Simulation summary

r2SCAN gives potassium-site cesium in KNaRu2O6 (C2/c) (1 in 4) (remark: not the ground state; doubtful: two programs disagree under PBEsol) a substitution energy of 0.28 eV.

SCAN+rVV10 gives sulfur-site bismuth in silver thioarsenate (Ag3AsS4) (I-42m) (1 in 32) (remark: doubtful: it includes the strain energy of another functional's geometry) a substitution energy of 1.67 eV.

HSE06+D3(BJ) gives tellurium-site bismuth (site 1 of 4) in PtSTe (Pm) (1 in 8) a substitution energy of 0.06 eV.

r2SCAN predicts that sulfur-site phosphorus (next to 3 Cr and 1 Mg) in Mg2InCr3S8 (R-3m) (1 in 16) (remark: not the ground state) has a substitution energy of 2.62 eV.